Computed values

Crystal	Space group	Case	Method	Remark	log10 of the diffusion coefficient in m²/s at 100 °C	log10 of the diffusion coefficient in m²/s at 400 °C	log10 of the diffusion coefficient in m²/s at 800 °C	Activation energy for diffusion from the Arrhenius slope at 400 °C [eV]	Common logarithm of the diffusion frequency factor D₀ in m²/s at 400 °C
HfN	Fm-3m	F migration by the interstitial mechanism	r²SCAN + harmonic transition-state theory	not checked against measurements; most of the impurity would be trapped at vacancies, so a measured diffusivity would be lower	-31.3	-20.1	-14.9	1.87	-6.1
AuAl2	Fm-3m	O migration by the interstitial mechanism	RPBE + harmonic transition-state theory on rescaled r²SCAN geometries and vibrations	not checked against measurements	-9.7	-8.6	-8.1	0.18	-7.2
Mo (molybdenum)	Im-3m	hydrogen hopping between interstitial positions, over-barrier hopping only	RPBE + harmonic transition-state theory on rescaled r²SCAN geometries and vibrations	the same calculation in r2SCAN missed its lab check on activation energies	-8.7	-7.8	-7.4	0.15	-6.7
RuAl (ruthenium monoaluminide)	Pm-3m	argon hopping between interstitial positions	PBEsol + harmonic transition-state theory on rescaled r²SCAN geometries and vibrations	not checked against measurements; the small cell strains the interstitial, raising its energy; the small cell strains the saddle, raising its energy; the barrier differs much at the rougher settings that chose the path; rough, as the barrier is comparable to kT; most of the impurity would be trapped at vacancies, so a measured diffusivity would be lower	-8.6	-7.9	-7.6	0.11	-7.1
TiAl	P4/mmm	P migration by the interstitial mechanism, in the fastest direction, along [001]	PBEsol + harmonic transition-state theory on rescaled r²SCAN geometries and vibrations	not checked against measurements; run without spin, though r2SCAN would give the crystal moments; most of the impurity would be trapped at vacancies, so a measured diffusivity would be lower	-27.9	-17.8	-13.1	1.68	-5.3
PtAl2	Fm-3m	O migration by the interstitial mechanism	PBEsol + harmonic transition-state theory on rescaled r²SCAN geometries and vibrations	not checked against measurements; a lower, broken-up form of the interstitial isn't counted	-9.1	-8.3	-7.9	0.14	-7.2
Al (aluminium)	Fm-3m	oxygen hopping between interstitial positions	RPBE + harmonic transition-state theory on rescaled r²SCAN geometries and vibrations	the same calculation in r2SCAN missed its lab check on diffusivities	-20.0	-13.7	-10.8	1.05	-5.9
TiSi2 (titanium disilicide)	Fddd	helium hopping between interstitial positions, along the fastest diffusion axis [001], indexed with a shortest and c longest	RPBE + harmonic transition-state theory on rescaled r²SCAN geometries and vibrations	not checked against measurements; most of the impurity would be trapped at vacancies, so a measured diffusivity would be lower	-9.4	-8.1	-7.4	0.23	-6.4